DFT results

cubic MgMo$_2$O$_4$ [Fd$\bar{3}$m, no. 227]
functional: r2SCAN+U
gain of a non-collinear order over the lowest collinear one: 0.0 meV per magnetic atom
gain of a non-collinear order with the crystal held: 3.2 meV per magnetic atom
gain of a non-coplanar order over the lowest flat or collinear one: 0.0 meV per magnetic atom
gain of the lowest order found, collinear or not, over the try's own: 0.0 meV per magnetic atom
net moment per magnetic atom with spins free to turn: 0.00 μB
magnetisation with spins free to turn: 0.00 T

FeIr7 [Fm-3m]
functional: r2SCAN
gain of a non-collinear order over the lowest collinear one: 0.0 meV per magnetic atom
gain of a non-collinear order with the crystal held: 10.3 meV per magnetic atom
gain of a non-coplanar order over the lowest flat or collinear one: 0.0 meV per magnetic atom
gain of the lowest order found, collinear or not, over the try's own: 17.5 meV per magnetic atom
net moment per magnetic atom with spins free to turn: 0.00 μB
magnetisation with spins free to turn: 0.00 T